First-principles data

At the LAK on r2SCAN geometries level, an O atom (bonded to 5 In; 2.97 Å from the defect) at interstitial H (charge +1; as a hydroxyl; nearest metals Ga at 2.6 Å, In at 2.7 Å, In at 2.8 Å, In at 2.8 Å and Ga at 3.1 Å) in a-In-Ga-O (cation ratio In:Ga = 2:1) (remark: such values missed their lab check; a learned potential made the glass) shows a ¹⁷O quadrupole coupling constant (C_Q) of 2.50 MHz.